With DFT-r2SCAN, we obtain for the (31-42) twin boundary in WC-type MoP a distance from the centre of the largest interstitial void to the nearest atomic nucleus of 2.31 Å. With DFT-r2SCAN, we obtain for the asymmetric 42° grain boundary (1 0 0)/(3 2 0) in δ-Ni2Si (remark: may depend on the cell's size) a largest interstitial site radius, center to nearest nucleus of 1.98 Å. Calculations on the Σ3 (111)[1-10] symmetric tilt grain boundary in bcc Nb with DFT-r2SCAN (remark: a lower structure of the clean boundary exists) yield a distance from the centre of the largest interstitial void to the nearest atomic nucleus of 2.14 Å. With DFT-r2SCAN, we obtain for the Σ13 (31-40)[0001] symmetric tilt grain boundary in hcp Zr (remark: r2SCAN puts another bulk phase lower; may depend on the cell's size; the boundary is a wide layer) a distance from the centre of the largest interstitial void to the nearest atomic nucleus of 2.26 Å.